Computed values

the reaction MoOCl4* + Si(CH3)3* → MoOCl3* + SiCl(CH3)3* on Mo(110) by r2SCAN+rVV10//rev-vdW-DF2 (remark: the same calculation in rev-vdW-DF2 missed its lab check; the barrier may be far too high, as the path may not begin at the reactant's lowest pose; only an estimate, as no saddle converged) -> E_TS − E_IS, with the reactants adsorbed separately as the initial state 2.57 eV
Mg-Hf co-doped h-BN-like AlN (25% Mg, 25% Hf of cation sites), constrained to be planar, zero stress, one Al₂₄Mg₁₂Hf₁₂N₄₈ special quasirandom structure (SQS) by DFT (r2SCAN) (remark: not checked against measurements) -> total energy difference with respect to the wurtzite phase 39.1 meV per formula unit
clean (001) surface of C54-TiSi₂, reaction Si-[C3H9Si]* + Hf(NMe2)4 → Si-Hf(NMe2)3* + [C3H9Si]NMe2* (Hf(NMe2)4 = tetrakis(dimethylamido)hafnium) at a full inhibitor layer of (dimethylamino)trimethylsilane (bound by SiMe3(NMe2) → SiC3H9* + C2H6N*; 1.3 per nm²), in-plane cell area 1.57 nm², pressure of the gas 10 Pa by transition-state theory on rev-vdW-DF2//r2SCAN+rVV10 (remark: not checked against measurements; other bonds change too; the slab has a lower form; with estimated vibrations) -> log10 of the surface reaction rate constant relative to the adsorbed state, k in s⁻¹, T = 250 °C -11.2
SiO₂(101) (α-cristobalite, single SiOH: 4.9 nm⁻²), C atom (in C5MoO5; bonded to O and Mo; C-O 1.15 Å, C-Mo 1.96 Å) of the adsorbed product of the step Mo(CO)6 → Mo(CO)5* + CO, areal coverage of 0.61 per square nanometer by r2SCAN on r2SCAN+rVV10 geometries (remark: the product may have lower forms) -> ground-state partial charge on C from Bader analysis 0.84 e, Bader charge on core-ionised C, counting the hole's positive charge 0.26 e, extra electrons in the adsorbate's Bader volumes with the core hole relative to the ground state (overestimate of charge transfer) 0.08
InGaZnO₄ in the amorphous state, O atom (neighbours Zn at 2.02 Å (which has 4 O), In at 2.20 Å (6 O), In at 2.23 Å (5 O), In at 2.31 Å (6 O); 2.59 Å from the defect) at an O vacancy holding one H (charge -1; as H on metal; the missing O was bonded to 2 In and 2 Zn; nearest metals In at 2.0 Å, Zn at 2.0 Å, In at 2.5 Å, Zn at 2.8 Å and Ga at 3.6 Å) by r2SCAN ΔSCF (remark: not checked against measurements; a learned potential made the glass; it may ionize in a larger cell; metals trap two of the electrons, and in HSE06 such forms are almost never as stable as charge +1; without the cell's charged background, about 0.2 eV higher per unit of positive charge) -> oxygen 1s core-level binding energy minus its mean value in the film without defects -0.23 eV
hafnon (HfO₄Si), Y on the Hf site (Y_{Hf}) by r2SCAN with HSE06 band edges + a polaron self-interaction correction (remark: this method missed its lab check on levels) -> ZPL position for electron capture by a center of charge 0 6.38 eV, Franck–Condon shift for electron capture at charge 0 1.09 eV, average phonon energy for electron capture in charge state 0 75 meV, lower-bound estimate of the Huang–Rhys parameter S for electron trapping in charge state 0 14.6, classical CC-diagram barrier to nonradiative electron trapping by a defect of charge 0 6.42 eV, photoluminescence linewidth at 300 K for recombination of a conduction-band electron with the defect in charge state 0 0.71 eV
AlN, O interstitial (Oᵢ), charge -2, C3v symmetry, further mode above the host's phonon bands: the 3rd highest of 3, largest on an N with 4 Al as neighbours by DFT (r2SCAN) -> harmonic vibrational wavenumber 928 cm-1
TiO₂ in the rutile structure, (100) film strained 50% of the way to the lattice of WO2, space group C2, the ideal rutile cell's axes, single domain at 0 K and fixed strain by DFT (PBEsol) (remark: the same calculation in r2SCAN+rVV10 missed its lab check; undoped rutile TiO2 comes out much too soft) -> relative permittivity normal to the film between −1 and +1 MV/cm 194, field-induced polarization perpendicular to the film at 1 MV/cm 17.06 μC/cm², energy stored per unit volume at a through-thickness field of 1 MV/cm 9.78 J/cm³
clean Ru(0001) vs. methylated amorphous SiO₂ as a proxy for SiOCH, with Si-CH₃ and OH densities of 2.8 and 1.4 nm⁻², initial uptake of bis(ethylcyclopentadienyl)ruthenium after the inhibitor hexafluoroacetylacetone (enol) (100 Pa; a layer with a one-molecule gap in each cell wherever it stays), gas-phase precursor at a pressure of 10 Pa by transition-state theory on optB88-vdW//r2SCAN+rVV10 (no better than guessing on published processes) (remark: r2SCAN+rVV10 missed its lab check on sticking probabilities; first steps on ideal surfaces, not a film's selectivity; one patch of a glass that a learned potential made; the slab may have a lower form; this approach missed its lab check on selectivity; uptake on Ru(0001) may be too high; uptake on SiOCH may be too high) -> log10 of the uptake rate ratio of Ru(0001) to SiOCH at 250 °C 14.7, log10 of the uptake rate ratio of Ru(0001) to SiOCH at 350 °C 12.4
first-formed intermediate in the aqueous reaction of HF with the SiBN model cluster B(OH)₂-NHSiH₃ that cleaves the boron–nitrogen bond, 3 further explicit waters, etchant at 1 mol/L, associative path; at this point: adduct by B3LYP-D4/C-PCM -> B–N distance to the leaving group 1.523 Å, interatomic distance between B and F in the new bond 1.451 Å, ∠(new bond, bond to LG) 112 degrees
Mo_i in amorphous Zr₂Al₂O₇, +5 charge state, Fermi level at the middle of the gap, averaged over supercells using the most stable site in each by PBEsol on r2SCAN geometries (remark: not checked against measurements; a learned potential made the glass) -> formation energy with μ_Mo = E(bulk Mo) 2.17 eV, solution energy relative to a free Mo atom -4.94 eV
amorphous In-Ga-Zn oxide (In:Ga:Zn = 1:2:1), Ga atom (neighbours O at 1.79, 1.80, 1.85 and 1.89 Å; nearest metal Ga at 2.90 Å; 2.4 Å from the defect) at interstitial H (charge +1; as a hydroxyl; nearest metals Ga at 2.4 Å, In at 2.6 Å, In at 2.7 Å, In at 2.9 Å and In at 3.0 Å) by HSE06 ΔSCF on r2SCAN geometries (remark: not checked against measurements; a learned potential made the glass; without the cell's charged background, about 0.2 eV higher per unit of positive charge) -> gallium 2p core-level binding energy minus its mean value in the film without defects 0.05 eV
gaseous MoClBr, name: bromochloromolybdenum by binary-encounter-Bethe (BEB) theory on Hartree-Fock orbitals with an ωB97M-V threshold (remark: not checked against measurements; Hartree-Fock's electronic state may differ from DFT's) -> total electron-impact ionization cross section at 70 eV 11.9 Å², total electron-impact ionization cross section at 100 eV 11.3 Å², total electron-impact ionization cross section at 200 eV 8.77 Å², total electron-impact ionization cross section at 500 eV 5.06 Å², total electron-impact ionization cross section at 1000 eV 3.04 Å²
OH/H-terminated Si₀.₅Ge₀.₅(100) (OH on Si and H on Ge of each dimer, alternating sides along the row), O atom (in OH; bonded to H, and to Si of the surface) of reacted H2O2 (split into O (on Si), OH (on Si) and H2O (with OH from the slab, with no bond to the surface)), areal coverage of 0.82 per square nanometer by r2SCAN on r2SCAN+rVV10 geometries (remark: one random arrangement of the alloy; other products may be lower) -> ground-state partial charge on O from Bader analysis -1.46 e, Bader charge on core-ionised O, counting the hole's positive charge -0.87 e, extra electrons in the adsorbate's Bader volumes with the core hole relative to the ground state (overestimate of charge transfer) 0.24
oxygen vacancy after addition of 2 H in the near-interface region of Al₂O₃ (amorphous) on In₂O₃(001) (bixbyite), in the bixbyite In₂O₃ region, d = 2.4 Å from interface 1 by DFT (r2SCAN) (remark: one site in one model; the passivant doesn't stay bonded at the defect; its depth differs with its charge; this method missed its lab check) -> O–H interatomic distance, q = +4 0.970 Å, harmonic O-H stretch wavenumber, charge state +4 3643 cm-1, anharmonic oxygen-hydrogen stretching wavenumber, charge +4 3452 cm-1, harmonic ω(O-D) at charge state +4 2652 cm-1, O-D local vibrational mode (LVM) frequency with anharmonic correction, charge state +4 2550 cm-1
rutile-structured TiO₂ with Ti-site co-substitution of 1 Al and 1 Ta per 16-f.u. supercell, lowest arrangement found, stress-free, space group Fmmm, the ideal rutile cell's axes a ≤ b, single domain at 0 K and fixed strain by DFT (PBEsol) (remark: the same calculation in r2SCAN+rVV10 missed its lab check; undoped rutile TiO2 comes out much too soft) -> ε_r along c between E = −1 and +1 MV/cm 284, field-induced polarization at 1 MV/cm along the c axis 25.09 μC/cm², stored energy density at 1 MV/cm along the c axis 9.92 J/cm³
interstitial H atom close to the interface between SiO₂ and Si(001) (model no. 2), interface 2, 0.4 Å deep in Si, 2 bonded Si neighbours when charged +1, 1 when charged -1 by HISS (remark: one site in one model; shallow levels aren't counted; its depth differs with its charge) -> energetically favored charge state with E_F at the VBM of silicon 1 e, stable charge state with the Fermi level at the conduction band minimum of Si -1 e
Al₀.₆₇Sc₀.₃₃N in the wurtzite structure with 4.17% C and 4.17% O anion substitution, zero stress, one Al₃₂Sc₁₆C₂N₄₄O₂ special quasirandom structure (SQS) by r2SCAN+rVV10 -> mean basal-plane Born effective charge of O (⊥ c) -2.41 e, mean BEC of O along c -2.48 e, mean basal-plane Born effective charge of C (⊥ c) -2.54 e, mean BEC of C along c -3.43 e
gaseous TaCl5(CO), name: carbonylpentachlorotantalum by ωB97X-D3(BJ) -> Hirshfeld charge of the tantalum atom 0.54 e, lowest net atomic charge on Cl from Hirshfeld population analysis -0.15 e, most positive Hirshfeld charge on a single Cl atom -0.08 e, Hirshfeld partial charge on the carbonyl (CO) ligand 0.15 e
polar orthorhombic (Pca2_1) ZrO₂, Y on 6.25% of cation sites, compensating O vacancies on 1.56% of O sites, uncompensated O vacancies on 3.12% of O sites, zero stress, one Zr₃₀Y₂O₆₁ special quasirandom structure (SQS) by DFT (PBEsol) (remark: not checked against measurements) -> calculated energy gap (counting any defect levels) 0.93 eV
RuCpEt(CO)2 adsorbed on amorphous Si2N2O with 1.7 NH2, 3.4 OH and 3.4 NH per nm², molecular adsorbate, areal density 0.85 nm⁻² by HSE06-D3//r2SCAN+rVV10 (remark: not checked against measurements; one small patch, and a learned potential made the glass; the surface is metastable, as it has a lower form) -> adsorption energy E_ads (negative = exothermic) -0.90 eV
AlOs (Pm3̄m, No. 221), migration of the C interstitial by RPBE + harmonic transition-state theory on rescaled r2SCAN geometries and vibrations (remark: not checked against measurements) -> log10 of the diffusion coefficient in m²/s at 100 °C -28.0, log10 of the diffusion coefficient in m²/s at 400 °C -18.3, log10 of the diffusion coefficient in m²/s at 800 °C -13.9, diffusion activation energy Q (from the slope of the Arrhenius plot at 400 °C) 1.60 eV, common logarithm of the diffusion frequency factor D₀ in m²/s at 400 °C -6.4
gaseous SnCl(NCMe), name: (acetonitrile)chlorotin by ωB97M-V//ωB97X-D3(BJ) (remark: not checked against measurements) -> ionization energy (adiabatic) 5.89 eV
gas-phase ion-pair formation e⁻ + GaMeBr → GaMe⁺ + Br⁻ + e⁻ by B2GP-PLYP-D3(BJ)//ωB97X-D3(BJ) (remark: not checked against measurements) -> thermochemical threshold at 0 K 6.92 eV